DFT (PBEsol) gives MgNiP (P4/nmm) a lowest optical-branch frequency at the BZ center (negative for an imaginary mode) of 138.3 cm⁻¹.